First-principles data

B2 YRh (Pm-3m); GGA-PBEsol; bulk modulus: 122 GPa
Bi₂O₂Te (I4/mmm); GGA-PBEsol; bulk modulus: 81 GPa
ZrCr₂MoN₄ (P3m1); PET-OMat-S (machine-learned potential) (remark: not the ground state); bulk modulus: 231 GPa
cubic BaSnO₃ (Pm-3m); r²SCAN; bulk modulus: 154 GPa; vs measured: bulk modulus = 145.87 GPa (cubic, ceramic, 298 K, about 95% dense, derived from measured E and G)